{"formula": "GeSi₅", "sg": "I-4m2", "case": "ε_biax = -2.25% in the (001) plane, all other strains zero", "xc": "SevenNet-0 (machine-learned potential)", "remark": "without LO-TO splitting", "highest-frequency Γ mode without LO–TO splitting [1/cm]": 414}